Calculated properties

* hydroxylated m-HfO₂(001) with 7.6 bridging OH/nm², band of the bend of OH bonded to two Hf (the highest in wavenumber of 4 such; one mode per cell) at the reacting site after the step O-H* + HfCl4 → O-HfCl3* + HCl, supercell cross-section 1.1 nm²: r2SCAN+rVV10 (remark: such values missed their lab check in r2SCAN+rVV10; the product may have lower forms) harmonic frequency 1215 cm^-1, harmonic frequency of the deuterated isotopologue (D replacing H) 877 cm^-1
* cubic nickel monoaluminide (NiAl) (Pm3̄m), Sn randomly substituted for Al, 6.1 defects per 100 lattice sites, i.e. 12% of the Al sublattice, static lattice, directionally averaged: r2SCAN + Kubo-Greenwood on PBEsol geometries residual electrical resistivity 4.5 micro-ohm cm, residual resistivity per unit defect concentration 0.73 μΩ cm per % of sites
* cleavage of the Ge-H bond of GeH₂(SiH₃)-H (a cluster model of SiGe) by OH⁻ with N(CH₃)₄⁺ in aqueous solution, 3 extra explicit H2O, [preassociated etchant] = 1 M, direct route, no adduct: PBE0-D3(BJ)/SMD//B3LYP-D4 (remark: this method missed its lab check; rough, as its top isn't a saddle; ωB97M-V's barriers for Ge and SiGe are far above those from measured etch rates) overall free-energy barrier ΔG‡ (25 °C, largest climb from the reactants or any earlier minimum) 118.7 kJ mol⁻¹, log₁₀(k_TST/s⁻¹) per bond (25 °C, [preassociated etchant] = 1 M) -8.0
* diamond-cubic Ge (Fd-3m), Au on Ge's site, at the measured lattice, charge 0, spin 1/2, about Cs symmetry, nucleus: Ge with 4 Ge at 2.44 to 2.45 Å, 4.0 Å from the atom with the most spin, mean of 2 alike: PBEsol on HSE06 geometries (remark: sensitive to the k-mesh) integrated spin magnetization in the atom's Voronoi volume 0.014 electrons
* alpha-aluminum oxide (R3̄c), silicon replacing aluminum paired with carbon replacing oxygen (Si_Al–C_O), ground-state configuration in each charge state: r²SCAN (remark: the supercell may bias an open shell's anisotropy; not checked against measurements) slope of the defect formation energy versus biaxial strain in the (001) plane (tensile positive) for charge state 0 -80 meV/%, strain sensitivity of the defect formation energy under [100] uniaxial tensile stress, signed minimum over orientations (q = 0) -42 meV/%, strain derivative of the defect formation energy for uniaxial stress along [100] (tensile strain positive), charge state 0, maximum over defect orientations -22 meV/%
* a-In-Ga-O (cation ratio In:Ga = 1:5), O atom (bonded to 2 In and 2 Ga at 1.95 to 2.25 Å), quenched structure 4, no defects: HSE06 on r2SCAN geometries (remark: such values missed their lab check; a learned potential made the glass) ¹⁷O quadrupole coupling C_Q (eQV_zz/h) 2.71 MHz
* polar Pca2₁ Hf₀.₅Zr₀.₅O₂ with cation-site Al and anion-site H fractions of 6.25% and 3.12% respectively, stress-free, one Hf₁₅Zr₁₅Al₂O₆₂H₂ SQS, monodomain, 1 = long axis, 3 = polarization direction with fluorite as the nonpolar reference: r²SCAN (remark: not checked against measurements) piezoelectric coefficient d33 -1.9 pm/V, piezoelectric coefficient d31 -4.3 pm/V, piezoelectric coefficient d32 -1.8 pm/V, piezoelectric coefficient d15 -4.7 pm/V, piezoelectric coefficient d24 9.0 pm/V, effective thin-film piezoelectric constant d33,f, clamped in plane, along c -3.64 pm/V
* amorphous In-Ga-Zn oxide (In:Ga:Zn = 1:3:6), O atom (neighbours Ga at 1.83 Å (which has 4 O), Zn at 1.93 Å (4 O), Zn at 1.93 Å (4 O)), defect-free, quenched sample 7, 1 eV broadening, energy scale calibrated to ZnO's measured peak: LAK with a full core hole on r2SCAN geometries (remark: such values missed their lab check; a learned potential made the glass) O K-edge onset energy (σ = 0.25 Mb) 532.09 eV, O K-edge absorption centroid position in the 528–548 eV window 538.63 eV, 1st peak energy in O K-XANES (of 2 peaks) 534.0 eV, O K-edge NEXAFS peak energy (2nd peak out of 2) 537.1 eV